TlAlO2 (R32, rhombohedral) was studied in HSE06 hybrid DFT, where its calculated electronic band gap equals 3.41 eV.